Simulation summary

DFT (PBEsol) predicts that Hf_i migration in cubic AsB (path: the lowest for long-range travel, charge +2) (remark: not checked against measurements) has a migration barrier of 2.46 eV, a migration volume (positive if pressure raises the barrier) of 3.0 Å³, a slope of the migration barrier with tensile biaxial strain in the (001) plane (minimum over orientations) of -65 meV/%, a slope of the migration barrier with tensile biaxial strain in the (001) plane (maximum over orientations) of 13 meV/%, a slope of the migration barrier with tensile strain under uniaxial stress along [110] (minimum over orientations) of -204 meV/% and a slope of the migration barrier with tensile strain under uniaxial stress along [110] (maximum over orientations) of 140 meV/%. DFT (r2SCAN) predicts that a C atom occupying a N lattice site complexed with a Si atom occupying a B lattice site (C_N–Si_B) in hexagonal BN (at the measured lattice, charge 0, atom: C with 2 B at 1.47 Å and 1 Si at 1.64 Å, part of the defect) has a Bader charge of C (ground state) of -2.57 e. BEEF-vdW on rev-vdW-DF2 geometries predicts that an ordered monolayer of the phosphonic acid C8H19O3P (R-PO(OH)2 → RPO3H* + ½ H2, R = octyl) on uncoated θ-TaN(0001) whose outermost layer is Ta (Γ = 3.36 molecules nm⁻², 1/cell) (remark: not checked against measurements) has a work function of the uncoated surface of 5.25 eV. hybrid DFT (HSE06) gives a C atom occupying an Al lattice site complexed with a Zn atom occupying an Al lattice site (C_Al–Zn_Al) in α-Al2O3 (charge +3, spin 3/2, about C3 symmetry, nucleus: O with 3 Al at 1.86 to 1.94 Å, with the most spin, mean of 3 alike) (remark: a state with opposed spins is lower; the ground state is unsure) an isotropic ¹⁷O hyperfine coupling a of -15.2 MHz, an axial ¹⁷O hyperfine coupling b (A∥ = a + 2b) of -40.1 MHz, a quadrupole coupling eQVzz/h of ¹⁷O of -13.1 MHz, a field-gradient asymmetry η of 0.20, a net spin on the atom (in its Voronoi cell) of 0.773 electrons and a net s spin on the atom (in its PAW sphere) of 0.011 electrons. hybrid DFT (HSE06) gives V_O defect in the interface region of a-Y2O3 on a-SiO2 (site with 1 Si and 3 Y neighbors in amorphous Y2O3, 0.7 Å away from interface 1) (remark: one site in one model; a nearby site is lower; a lower state of another sort isn't counted; a lower structure may be missing; this method missed its lab check; includes rebonding) a vertical level above valence band of amorphous Y2O3 (charge +2 to +1) of 4.72 eV, a relaxation energy after the vertical transition (charge +2 to +1) of 2.74 eV, a vertical level above valence band of amorphous Y2O3 (charge +1 to +2) of 0.04 eV, a relaxation energy after the vertical transition (charge +1 to +2) of 1.93 eV and a mass-weighted displacement ΔQ between the charge states (+2/+1) of 14.7 amu^½ Å. PBEsol on HSE06 geometries gives a W atom occupying a Ge lattice site (W_Ge) in rutile GeO2 in P4_2/mnm (charge +1, spin 1/2, about D2h symmetry, nucleus: Ge with 6 O at 1.87 to 1.94 Å, 3.47 Å from the atom with the most spin, mean of 4 alike) a quadrupole coupling eQVzz/h of ⁷³Ge of 16.9 MHz and a net spin on the atom (in its Voronoi cell) of 0.006 electrons. DD-PBE0 on HSE06 geometries predicts that a Mo atom occupying an In lattice site complexed with an O interstitial (Mo_In–O_i) in bixbyite In2O3 in Ia-3 (charge 0, spin 1/2, on the In site with 6 O at a mean 2.19 Å, about C1 symmetry, nucleus: In with 6 O at 2.09 to 2.20 Å, 3.89 Å from the atom with the most spin) has a quadrupole coupling eQVzz/h of ¹¹⁵In of 142 MHz and a net spin on the atom (in its Voronoi cell) of 0.004 electrons. HSE06 ΔSCF on r2SCAN+rVV10 geometries predicts that a surface O atom (bonded to Si, and to Y of the adsorbate; 0.2 Å below the adsorbate-free surface's top heavy atom) beside the adsorbed product of the step O-Y(MeCp)2* + O3 → O-Y(MeCp)(MeCpO3)* (earlier: Y(MeCp)3 binds at O-H and loses MeCp as MeCpH) on α-cristobalite SiO2(101) surface with 4.9 single silanol groups per nm² (adsorption density 0.61 nm⁻²) (remark: its lab check passed, but had no case like this; the product may have lower forms) has a core-level O 1s binding energy (from the vacuum level of the adsorbate-free surface, calibrated to one measured line) of 535.88 eV and a core-level O 1s binding-energy shift (relative to the substrate's own line) of -2.07 eV. HSE06 on r2SCAN+rVV10 geometries predicts that antipolar orthorhombic (Pbca) ZrO2 with La on 9.38% of the cation sites and V on 9.38% of the cation sites (stress-free, one quasi-random Zr26La3V3O64 cell) (remark: not checked against measurements; the polar phase is strongly distorted) has an energy relative to the polar Pca21 phase of 57.2 meV per formula unit. hybrid DFT (HSE06) predicts that F on O's site next to Ti on Zr's site in monoclinic ZrO2 in P21/c (charge -1, spin 1, on the O site with 3 Zr at a mean 2.09 Å, about C1 symmetry, nucleus: O with 2 Zr at 1.99 to 2.07 Å and 1 Ti at 2.14 Å, 2.14 Å from the atom with the most spin) has a net p spin on the atom (in its PAW sphere) of -0.003 electrons. PBE0-D3(BJ) on r2SCAN+rVV10 geometries gives the reaction Si-O + HBr → Si-Br + H-O of one molecule with one Si-O bond in fluorinated silica glass (SiOF) at 7 at.% F (simulated as Si36F8O68) (scission of one 1.63 Å bond chosen for its low-energy product, with 4 O around the attacked silicon and 2 Si subtending 128° at the leaving oxygen) (remark: barely checked against measurements; the glass is a bond-switching model; probably about 0.2 eV too low, to judge by coupled cluster on molecules; the highest of 2 saddles) a transition-state energy (relative to the free gas and the empty glass) of 2.40 eV and an activation barrier (from the molecule's lowest state beside the bond) of 2.22 eV. LAK on r2SCAN geometries predicts that a Zn atom (bonded to 4 O; 3.49 Å from the defect) at an O vacancy holding one H (charge -1; as H on metal; the missing O was bonded to 1 In, 1 Ga and 2 Zn; nearest metals Ga at 1.8 Å, Zn at 1.8 Å, In at 2.4 Å, Zn at 2.4 Å and Ga at 2.6 Å) in amorphous oxide with a metal composition of In:Ga:Zn = 3:2:1 (remark: such values missed their lab check; a learned potential made the glass; it may ionize in a larger cell; metals trap two of the electrons, and in HSE06 such forms are almost never as stable as charge +1; the sign means little, as η is near 1) has a quadrupole coupling C_Q of ⁶⁷Zn of -25.8 MHz. ωB97M(2) with measured sublimation enthalpies predicts that the reaction Cu(hfac)2(g) + 7 N2O(g) → Cu(s) + 5/2 CF4(g) + 7/2 CO2(g) + 4 CO(g) + 7 N2(g) + 2 HF(g) (hfac: hexafluoroacetylacetonate) (remark: the same calculation in ωB97M-V missed its lab check) has a reaction enthalpy at 298 K of -22.19 eV. rev-vdW-DF2 predicts that the reaction Ru(hfac)2(CO)2(g) + 12 O3(g) + 5 H2(g) → Ru(s) + 6 CO2(g) + 6 CO(g) + 12 O2(g) + 12 HF(g) (hfac: hexafluoroacetylacetonate) (remark: this method missed its lab check, putting depositions too far uphill) has an electronic reaction energy of -39.53 eV, a reaction free energy with each gas at 1 bar (200 °C) of -52.86 eV, a reaction free energy with each gas at 1 bar (300 °C) of -55.67 eV and a reaction free energy with each gas at 1 bar (400 °C) of -58.44 eV. optB86b-vdW on r2SCAN geometries gives Re migration by the vacancy mechanism in NiAl in Pm-3m (on Al's site, paired with a vacancy of Al) (remark: the same calculation in r2SCAN missed its lab check; an upper bound) an activation energy of diffusion at a fixed vacancy concentration of 1.71 eV. DFT (PBEsol) predicts that the band of the antisymmetric N-C stretch of CH3 bonded to N (mixed with the rock of CH3 bonded to N; the lower in wavenumber of 2 such; 3 modes per cell) at the reacting site after the step Hf(NMe2)4 → Hf(NMe2)3* + NMe2* on GaN(10-10) (bare) (cell area 1.0 nm²) (remark: the product may have lower forms) has a mean length of the stretching bonds of 1.465 Å. DD-PBE0 on HSE06 geometries gives a vanadium atom occupying a Si lattice site complexed with a vacancy on the Si sublattice in 4H-CSi in P6_3mc (4H, charge state -2, spin 1/2, hk configuration on the Si sublattice, near-C1 symmetry) (remark: the ground state is unsure) a net spin on all the C atoms of 0.99 electrons, a net spin on all the Si atoms of 0.05 electrons and a net spin on all the V atoms of -0.04 electrons. hybrid DFT (HSE06) gives a Ba atom occupying a Hf lattice site complexed with an interstitial Li atom (Ba_Hf–Li_i) in monoclinic HfO2 (charge 0, spin 1/2, about C1 symmetry, nucleus: Li with 4 O at 1.82 to 1.96 Å and 3 Hf at 2.63 to 2.72 Å, part of the defect, 2.88 Å from the atom with the most spin) (remark: this charge is never the stable one) an isotropic ⁷Li hyperfine coupling a of -1.53 MHz, an axial ⁷Li hyperfine coupling b (A∥ = a + 2b) of 1.59 MHz, a quadrupole coupling eQVzz/h of ⁷Li of -0.26 MHz, a field-gradient asymmetry η of 0.48 and a net spin on the atom (in its Voronoi cell) of -0.003 electrons. DFT (r2SCAN) predicts that an O atom (bonded to 2 In and 2 Zn; to 2 In and 1 Zn without the defect; 2.90 Å from the defect) at an O vacancy holding two H (charge +2; as one H on metal and a hydroxyl; the missing O was bonded to 3 In and 1 Zn; nearest metals In at 2.1 Å, In at 2.3 Å, Zn at 2.3 Å, In at 2.6 Å and Ga at 3.3 Å) in amorphous In-Ga-Zn oxide (In:Ga:Zn = 4:1:1) (remark: not checked against measurements; a learned potential made the glass; without the cell's charged background, about 0.2 eV higher per unit of positive charge; with the core hole its sign may differ) has an initial-state O 1s binding-energy shift (relative to its element's mean in the defect-free film) of 0.08 eV and an initial-state O 1s binding-energy shift (relative to the same atom without the defect) of 0.84 eV. ωB97M-V//r2SCAN+rVV10 gives the reaction Al(CH3CN)* + CH3CN(g) → Al(CH3CN)2* at the added Al atom (originally bonded to 5 F) on α-AlF3(01-12) with one extra AlF3 formula unit (1.92 nm² surface cell) (remark: not checked against measurements; a state may be metastable) a reaction energy of the ligand's uptake of -1.64 eV. DFT (r2SCAN) predicts that rutile GeO2 (P42/mnm) with Ta on 4.17% of the Ge sites (1.5×10²¹ cm⁻³) (periodic array of neutral dopants, at the undoped r2SCAN lattice, no spin-orbit coupling) (remark: the same calculation in HSE06 missed its lab check; dopant states pin the Fermi level, so the carrier count is an estimate) has a theoretical change in the band gap on doping (between the host-like band edges) of 0.212 eV. r2SCAN with HSE06 band edges predicts that Sb on Ga's site in Ga3AlP4 in P-43m (an ordered alloy, in the growth that favours it most, with chemical potentials relative to the elements of 0 eV for Sb and -1.05 eV for Ga) (remark: not checked against measurements) has a formation energy with Fermi level at valence band top (charge +2) of -0.21 eV, a formation energy with Fermi level at valence band top (charge +1) of 0.79 eV, a formation energy with Fermi level at valence band top (charge 0) of 2.24 eV and a formation energy with Fermi level in mid gap of 1.93 eV. DFT (r2SCAN) gives CV in Fm-3m (under uniaxial tension along [100], all other stress components relaxed) a transverse strain (perpendicular to the load and to [010], at 1% tensile strain) of -0.2 % and a transverse strain (perpendicular to the load and to [010], at 2.5% tensile strain) of -0.4 %. hybrid DFT (HSE06) predicts that a Si atom occupying an Al lattice site complexed with a Zr atom occupying an Al lattice site (Si_Al–Zr_Al) in 2H-AlN (charge +1, spin 1/2, about C1 symmetry, nucleus: Zr with 5 N at 2.03 to 2.73 Å, part of the defect and with the most spin) (remark: hardly checked against measurements for such a metal; much of the isotropic part may be the PAW potential's error; the isotropic part is numerically unsure by about 3 MHz; the orbital term is left out, and may be large; the isotropic part lacks core polarization) has an isotropic ⁹¹Zr hyperfine coupling a of 78.7 MHz. DD-r2SCAN gives a La atom occupying a Hf lattice site complexed with a W atom occupying a Hf lattice site (La_Hf–W_Hf) in HfO4Zr in Pc (ordered phase of the alloy, minimum-energy defect configuration at each q) (remark: not checked against measurements) a lowest principal value of the elastic dipole (positive if it expands the crystal) (charge +1, Fermi level at the valence band top) of 8.2 eV, a middle principal value of the elastic dipole (positive if it expands the crystal) (charge +1, Fermi level at the valence band top) of 15.5 eV and a highest principal value of the elastic dipole (positive if it expands the crystal) (charge +1, Fermi level at the valence band top) of 16.0 eV. optB88-vdW//rev-vdW-DF2 gives AlCl* dissociation to Al* and Cl* on Al-terminated Ni2Al3(10-11) (remark: the same calculation in rev-vdW-DF2 missed its lab check; the saddle has no imaginary mode on a rigid slab) an activation barrier from the adsorbed reactant of 0.39 eV and an energy of the transition state relative to the gas-phase reactant of -1.80 eV. DFT (r2SCAN) gives an ordered alloy formed by replacing 1 out of every 16 W atoms with Te in W in Im-3m (neutral W15Te supercell, space group Pm-3m, uniaxial tension along [100], transverse stresses relaxed) a transverse strain (along [010], at 15% tensile strain) of -4.8 %, a transverse strain (along [010], at 16.2% tensile strain) of -5.2 % and a transverse strain (along [010], at 17.5% tensile strain) of -5.7 %. DFT (r2SCAN) predicts that substitutional titanium on an palladium site in a-Pd80Si20 (averaged over sites) (remark: not checked against measurements; a learned potential made the glass; sites were chosen for an easy hop of the host's atom) has a binding energy to a neighbouring Pd vacancy (positive if they attract) of -0.12 eV and a barrier to hop into a neighbouring Pd vacancy of 0.40 eV. r2SCAN-D4/SMD//B3LYP-D4 gives the aqueous reaction in which the ClO⁻ anion oxidizes the silicon–germanium bond of the SiGe model cluster SiH3-GeH3 (etchant conc. 1 M, single-step oxidation, 3 added explicit H₂O) (remark: this method missed its lab check; only the oxidant's O transfer was searched, and its Cl transfer may be much faster; ωB97M-V's barriers for Ge and SiGe are far above those from measured etch rates) a Gibbs energy barrier at 25 °C (largest rise from the reactants or any minimum reached first) of 31.8 kJ/mol and a log10 of the Eyring rate per bond in s⁻¹ (25 °C, 1 mol/L of etchant) of 7.2. DFT (r2SCAN) predicts that Sb migration by the interstitial mechanism in HfSiO4 in I41/amd (path: the lowest for long-range travel along one line, charge +3) (remark: not checked against measurements) has a migration barrier of 1.82 eV. binary-encounter-Bethe (BEB) theory on G0W0 levels//ωB97X-D3(BJ) gives gaseous Cu(OH)(iPr-amd) (name: (N,N'-diisopropylacetamidinato)(hydroxo)copper) (remark: not checked against measurements) a total electron-impact ionization cross section at 50 eV of 27.8 Å², a total electron-impact ionization cross section at 70 eV of 30.4 Å², a total electron-impact ionization cross section at 100 eV of 30.6 Å², a total electron-impact ionization cross section at 200 eV of 25.7 Å², a total electron-impact ionization cross section at 500 eV of 16.0 Å² and a total electron-impact ionization cross section at 1000 eV of 9.92 Å². PBEsol on rescaled r2SCAN geometries gives one additional He atom incorporated in an amorphous Ti35Si22N43 matrix (mean over cells, most stable site half filled in equilibrium with ideal He gas) (remark: not checked against measurements; the glass itself settled at a site, which makes this unsure; a most stable site has a host atom moved to another place, and a lower one may have been missed; leaves out a cell whose lowest site has an imaginary mode; a learned potential made the glass) a log10 of the gas pressure in bar (25 °C) of 14.9, a log10 of the gas pressure in bar (100 °C) of 13.0 and a log10 of the gas pressure in bar (400 °C) of 9.8.